Calculations on a pair made of N incorporated on the O sublattice and N incorporated on the O sublattice in c-indium(III) oxide (energetically preferred configuration in each charge state) with r2SCAN meta-GGA (remark: the supercell may bias an open shell's anisotropy; not checked against measurements) yield a slope of the formation energy with tensile biaxial strain in the (001) plane (charge +1, Fermi level at the valence band top, minimum over orientations) of -110 meV/%, a slope of the formation energy with tensile biaxial strain in the (001) plane (charge +1, Fermi level at the valence band top, maximum over orientations) of 50 meV/%, a slope of the formation energy with tensile strain under uniaxial stress along [110] (charge +1, Fermi level at the valence band top, minimum over orientations) of -37 meV/% and a slope of the formation energy with tensile strain under uniaxial stress along [110] (charge +1, Fermi level at the valence band top, maximum over orientations) of 59 meV/%. With ωB97M-V//ωB97X-D3(BJ), we obtain for the product complex of the gas-phase protolysis Cu(acac)2 + HI → Cu(acac)I + Hacac (doublet; Hacac: acetylacetone (enol), acac: acetylacetonate) (remark: not checked against measurements) an enthalpy at 298 K relative to the separated reactants of -57.6 kJ/mol. With RPBE, we obtain for Ga on Co's site in fluorite-type CoSi2 in Fm-3m (remark: not checked against measurements) an isotropic principal value of the elastic dipole (positive if it expands the crystal) of 11.3 eV. Calculations on the band of the antisymmetric N-H stretch of weakly hydrogen-bonded NH2 bonded to Hf and Si (one mode per cell) at the reacting site before the step N-HfCl3* + NH3 → N-HfCl2(NH2)* + HCl (earlier: HfCl4 binds at N-H and loses Cl as HCl) on β-phase Si₃N₄ (0001) surface with areal densities of 6.0 NH₂/nm² and 6.0 NH/nm² (A_cell = 1.5 nm²) with DFT (PBEsol) (remark: such values missed their lab check in r2SCAN+rVV10) yield a harmonic wavenumber of 3452 cm-1. Calculations on a free-standing (01-11) film of 2 cation layers cut from hexagonal (P-3m1) La2O3 (indices based on a 3.9 × 3.9 × 6.1 Å unit cell, bare surfaces) with r²SCAN+rVV10 (remark: not checked against measurements) yield a surface energy (mean of both faces) of 0.9 J/m², an energy relative to the bulk hexagonal (P-3m1) phase of 761.9 meV per cation and a magnitude of the difference between its faces' vacuum levels of 0.00 eV. Calculations on the Si vacancy on Mo/Si-terminated A15 Mo3Si(100) (ideal cut, lowest-energy termination) with r2SCAN meta-GGA (remark: not checked against measurements; a lower path may exist) yield a Vineyard attempt frequency (along the slower of two perpendicular surface axes) of 580 THz and a magnitude of the saddle's imaginary frequency (along the slower of two perpendicular surface axes) of 1.0 THz. With B2GP-PLYP-D3(BJ)//ωB97X-D3(BJ), we obtain for gaseous SiMe(OH) (name: hydroxo(methyl)silicon) (remark: not checked against measurements) a vertical ionization energy of 8.46 eV and an adiabatic ionization energy of 8.06 eV. With r2SCAN meta-GGA, we obtain for O vacancy with added N near the amorphous HfO₂/amorphous InGa₃Zn₂O₈ interface (0.1 angstroms inside the HfO₂ (amorphous) from interface 2) (remark: one site in one model; shallow levels aren't counted; includes a wider rearrangement of the stack; its depth differs with its charge) a stable charge with the Fermi level at the VBM of amorphous InGa3Zn2O8 of 4 e and a stable charge with the Fermi level at the CBM of amorphous InGa3Zn2O8 of -1 e. With HSE06 on r²SCAN+rVV10 geometries, we obtain for the 180° domain wall on the (21-30) plane in wurtzite Al₀.₃₃₃Ga₀.₆₆₇N (IDB* model, kink interval 2½ cells, step mechanism: kink motion, random configurations: 1, sites: 216) (remark: not checked against measurements) a wall energy of 350 mJ/m². With transition-state theory on optB88-vdW//r²SCAN+rVV10, we obtain for butanethiol adsorbed on Si(100)-(2×1), with one H on each dimer atom (1.18 nm² cell) (remark: not checked against measurements) a log10 of the rate constant of molecular desorption in s⁻¹ (150 °C) of 11.8 and a log10 of the rate constant of molecular desorption in s⁻¹ (250 °C) of 12.7. With LAK on r²SCAN geometries, we obtain for an In atom (bonded to 5 O at 2.08 to 2.20 Å) in amorphous In-Ga-Zn oxide (In:Ga:Zn = 1:3:2) (defect-free, quenched sample 7) (remark: such values missed their lab check, which had only other elements; a learned potential made the glass) a quadrupole coupling C_Q of ¹¹⁵In of 208 MHz. Calculations on the removal of one surface atom as GeBr2(g) on initially bare Ge(100), with buckled dimers (p(2×2)), after adsorbing 4.7 HBr per nm² (1.28 nm² cell) with RPBE//r²SCAN+rVV10 (remark: not checked against measurements; a rebuilt layer, which a real surface needn't reach; an upper bound) yield a removal energy (at the easiest site found, with any ligands taken from the surface) of 0.80 eV. With r2SCAN meta-GGA, we obtain for a Zn atom (bonded to 4 O; 4.00 Å from the defect) at interstitial H (charge -1; as H on metal; nearest metals Zn at 1.7 Å, Zn at 1.7 Å, In at 2.6 Å, Zn at 2.8 Å and Zn at 3.0 Å) in indium zinc oxide (amorphous, 1 In per 3 Zn) (remark: such values missed their lab check; a learned potential made the glass; usually not the lowest form at this charge; includes a lasting rearrangement of the glass) a quadrupole coupling C_Q of ⁶⁷Zn of 12.1 MHz and a field-gradient asymmetry η of 0.18. With r2SCAN meta-GGA, we obtain for an O vacancy near the interface of HfO2/SiO2 on Si(001) (1.6 Å into the amorphous HfO2 from interface 2, the first interface of SiO2 with HfO2, at a site bonded to 3 Hf) (remark: one site in one model; shallow levels aren't counted; the defect moves or rebonds away from this site; a lower structure may be missing) a stable charge across the gap of Si of 2 e. Calculations on gaseous SiFClBr (name: bromochlorofluorosilyl radical) with binary-encounter-Bethe (BEB) theory on Hartree-Fock orbitals with an ωB97M-V threshold (remark: not checked against measurements) yield a peak total electron-impact ionization cross section of 10.1 Å² and an electron energy at the peak of the ionization cross section of 72 eV. Calculations on gaseous B(vinyl) (name: vinylboron) with ωB97M-V//ωB97X-D3(BJ) (remark: not checked against measurements) yield a vertical ionization energy of 8.65 eV, an adiabatic ionization energy of 8.54 eV, a vertical electron affinity of 0.24 eV, an adiabatic electron affinity of 0.61 eV and an anion vertical detachment energy of 0.79 eV. With r²SCAN + Boltzmann transport, we obtain for NiAl(110) (CsCl structure) roughened with 0.5 ML of native adatoms randomly placed on lattice sites (arithmetic mean, n = 2 samples, simulation cell 93 Å² in area) (remark: this method missed its lab check on pure metals) a diffuseness 1 - p of electron scattering (share of drift momentum lost, 0 if specular) of 0.760, an added resistivity times thickness per surface of a thick film (averaged over current directions) of 10.53 μΩ cm nm, an added resistivity times thickness per surface of a thick film (current along [001]) of 7.84 μΩ cm nm and an added resistivity times thickness per surface of a thick film (current along [1-10]) of 13.22 μΩ cm nm. With r²SCAN+rVV10//rev-vdW-DF2, we obtain for the reaction MoCp(CO)2(NO)* → MoCp(CO)(NO)* + CO* on Mo(111) (remark: the same calculation in rev-vdW-DF2 missed its lab check; it probably has a faster way to split) an activation barrier from the adsorbed reactant of 0.14 eV and an energy of the transition state relative to the gas-phase reactant of -6.09 eV. Calculations on a Zn atom (bonded to 4 O; 3.80 Å from the defect) at interstitial H (charge -1; as H on metal; nearest metals Zn at 1.7 Å, Zn at 1.8 Å, In at 2.6 Å, In at 2.9 Å and Ga at 3.0 Å) in amorphous In-Ga-Zn-O (In:Ga:Zn = 5:1:6) with HSE06 on r²SCAN geometries (remark: such values missed their lab check; a learned potential made the glass; usually not the lowest form at this charge) yield a quadrupole coupling C_Q of ⁶⁷Zn of 18.6 MHz. Calculations on CH3F adsorbed on Al/Ir-terminated IrAl(110) with optB88-vdW//rev-vdW-DF2 (remark: the same calculation in rev-vdW-DF2 missed its lab check) yield an adsorption energy (negative if bound) of -0.35 eV and a formation energy (against CH4(g), HF(g) and H2(g)) of 0.72 eV. With transition-state theory on ωB97M-V//r²SCAN+rVV10, we obtain for the reaction C3H9Si* + H2O → C3H10OSi + H* at a full inhibitor layer of (dimethylamino)trimethylsilane (bound by SiMe3(NMe2) + H* → SiC3H9* + C2H7N; 2.7 per nm²) on native oxide of molybdenum, modeled as amorphous MoO₃ with 4.1 OH per nm² (lateral cell area 1.46 nm², under 10 Pa of gas) (remark: r2SCAN+rVV10 missed its lab check on layers' densities and losses; an approximate top, which may be no true saddle; one patch of a glass that a learned potential made; with estimated vibrations) a log10 of the rate constant of the reaction from the adsorbed state in s⁻¹ (250 °C) of 0.3. Calculations on the aqueous equilibrium [Sb(C2H3O2)(OH)2(H2O)] ⇌ [Sb(C2H3O2)(OH)3]⁻ + H⁺ (ligand, in any protonation state: acetate) with ωB97M-V/SMD//B3LYP-D4 with 12 explicit outer waters (remark: this method missed its lab check; the method's mean absolute error on like measurements is 1.6 log units) yield a pKa at 25 °C of 5.8 and a standard Gibbs energy of reaction at 25 °C of 32.9 kJ/mol. Calculations on the N dopant at the O site of amorphous Ga-Zn-O with cation ratio Ga:Zn = 1:5 (oxygen position formerly bound to one gallium (1.82 Å) and three zinc atoms (1.96, 2.02, 2.38 Å)) with HSE06 hybrid DFT (remark: a learned potential made the glass; not checked against measurements, and a related check on crystals missed; the RPA puts such levels lower in energy; one site in one model) yield a transition level below conduction band (+1/-1) of 1.18 eV. With PBEsol ΔSCF on HSE06 geometries, we obtain for an O atom (bonded to 3 Al at 1.81 to 1.92 Å; 5.3 Å into the amorphous Al2O3 from the interface) in a stack of Al₂O₃ on InAs(001) (In-term.) (remark: atoms' shifts narrowly missed their lab check; one small model of the interface) a core-level O 1s binding-energy shift (relative to the mean line inside the amorphous Al2O3) of 0.01 eV, an initial-state part of the O 1s shift (relative to the mean line inside the amorphous Al2O3) of 0.13 eV and a final-state (screening) part of the O 1s shift (relative to the mean line inside the amorphous Al2O3) of -0.12 eV.